First-principles data

Q: What does DFT (PBEsol) give for Zn substituting for Al (site 1 of 5) in Sr2AuAl7 [P4mm] (1 in 28)?
A: The ΔE_sub is 0.02 eV.

Task: estimate the DFT-LDA result for a Co dopant on a Fe site (12-fold site) in Fe5GaP [#123] (1 out of 20) (remark: doubtful: it includes the strain energy of another functional's geometry).
Answer: ΔE_sub 0.21 eV